[r2SCAN+rVV10] a free-standing (110) film of 6 cation layers cut from rutile (P42/mnm) TiO2, 2×1 cell, bare, doped with 1 Ta for Ti and 1 N for O per 38 Å² cell, dopants in the middle layers (remark: not checked against measurements): mean change on doping in the bond vectors of cation layer 1 (counted from the surface, mean of both faces) = 0.00 Å, mean change on doping in the bond vectors of cation layer 2 (counted from the surface, mean of both faces) = 0.01 Å, mean change on doping in the bond vectors of cation layer 3 (counted from the surface, mean of both faces) = 0.04 Å
[rev-vdW-DF2] CH3CHI on F/Rh(111) at an F precoverage of 9.9 atoms/nm², 1.01 nm² surface supercell (remark: an adsorbed state may be short-lived): shortest bond from adsorbate C to surface Rh = 2.07 Å, shortest bond from adsorbate I to surface Rh = 2.69 Å, longest C-H bond length within the adsorbate = 1.11 Å, C-C bond length within the adsorbate = 1.49 Å, C-I bond length within the adsorbate = 2.25 Å
[ωB97M-V/SMD//B3LYP-D4] H2O2-mediated cleavage of the W–N bond in aqueous solution (O–O bond preserved, oxidised tungsten nitride surface modelled as a WO2(OH)-NHWO2OH cluster), 3 additional explicit H₂O, etchant at 1 mol L⁻¹, path starting with binding of the new group at the metal center (remark: this method missed its lab check; the metal has fewer neighbors than in many solids, so may react far more easily than its film; the metal may hold too few waters; ωB97M-V's barriers on metals are below measured ones; forms with a further bridge, which can be much lower, were left out): gas-phase electronic part of the Gibbs energy barrier at 25 °C = -60.3 kJ/mol, continuum solvation part of the Gibbs energy barrier at 25 °C = 97.6 kJ/mol, zero-point part of the Gibbs energy barrier at 25 °C = -7.3 kJ/mol, thermal enthalpy part of the Gibbs energy barrier at 25 °C = -1.7 kJ/mol, entropic (-TΔS) part of the Gibbs energy barrier at 25 °C = 2.9 kJ/mol
[RPBE//rev-vdW-DF2] reaction Al(N(CH3)2)I2* → Al(N(CH3)2)I* + I* on Al/Cu-terminated θ-CuAl2(101): activation barrier from the adsorbed reactant = 0.09 eV, energy of the transition state relative to the gas-phase reactant = -0.86 eV
[harmonic transition-state theory on r2SCAN+rVV10//rev-vdW-DF2] the reaction H2* → 2 H* on Si-terminated PtSi(011) (axes b < a < c) precovered with 15.8 Si per nm², 1.58 nm² cell (remark: the same calculation in rev-vdW-DF2 missed its lab check on clean surfaces' barriers; the surface itself rearranges; the layer rearranges into a lower form than its reference; an adsorbed state may be short-lived; the search may have missed a lower arrangement of the layer): log10 of the backward rate constant in s⁻¹ (300 °C, per site at unit coverages) = -2.5
[rev-vdW-DF2] the reaction Si2H6* → 2 SiH3* on Si-terminated NbSi2(10-12) precovered with 7.8 CH3O per nm², 1.53 nm² cell (remark: not checked against measurements; the surface itself rearranges; an adsorbed state may be short-lived; it may split as it lands; the layer rearranges into a higher form than its reference, and a lower one may exist): reaction energy (each species adsorbed separately) = 0.28 eV
[r2SCAN+rVV10//rev-vdW-DF2] SiH3 adsorbed on Mo(110) precovered with 1.7 acac per nm², 1.75 nm² cell, acac: acetylacetonate (remark: the same calculation in rev-vdW-DF2 missed its lab check on clean surfaces; an adsorbed state may be short-lived; the search may have missed a lower arrangement of the layer): formation energy (against SiH4(g) and H2(g)) = -2.37 eV
[a mean-field microkinetic model on r2SCAN+rVV10//rev-vdW-DF2 (worse than guessing on published processes)] thermal ALD of Ni on Ni(111) using NiCp(NO) followed by O3, doses: 10 Pa for 2 s then 100 Pa for 10 s, with 5 s purges (remark: this model missed its lab check; the growth of metal is probably false, as such processes give oxides; the model has no sink for the precursor's carbon, so any that stays limits growth; saturation is unsure, as dense layers rebuild the surface; no growth of Ni, with solid NiO favoured; that may be false, as this functional puts deposition too far uphill): net Ni growth per cycle (100 °C) = 0.00 atoms/nm², net Ni growth per cycle (200 °C) = 0.039 atoms/nm²